Calculations on the initial uptake of bis(tert-butylimido)bis(dimethylamido)molybdenum after the inhibitor trimethoxy(propyl)silane (100 Pa; a layer with a one-molecule gap in each cell wherever it stays) on bare W(110) versus amorphous Si3N4 with 4.3 NH2 and 4.3 NH per nm² (precursor partial pressure 10 Pa) with transition-state theory on rev-vdW-DF2//r2SCAN+rVV10 (no better than guessing on published processes) (remark: this method missed its lab check on sticking probabilities; first steps on ideal surfaces, not a film's selectivity; one patch of a glass that a learned potential made; the limits are for a further step that takes 1 s or no time; the slab has a lower form; this approach missed its lab check on selectivity) yield a lower limit of log_10[R_uptake(W(110))/R_uptake(Si3N4)] at 150 °C of 0.1 and a log10(uptake rate on W(110) / uptake rate on Si3N4) at 150 °C, upper limit of 6.9.